With r²SCAN on r²SCAN+rVV10 geometries, we obtain for a surface Al atom (bonded to F and 3 N; 1.7 Å below the adsorbate-free surface's top heavy atom; one of 4 alike) beside reacted SiCl4 (split into Cl3Si (on F) and Cl (on Al)) on partially F-terminated AlN(0001) (three F to every four top Al atoms) (adsorption density 1.00 nm⁻²) (remark: the slab has an unscreened polarization field; other products may be lower) a Q_Bader of Al (ground state) of 2.43 e, a final-state partial charge on Al from Bader analysis, including the charge of the core hole of 2.78 e and a range (max − min) of Al 2p3/2 shifts over like atoms in the initial-state approximation of 0.30 eV.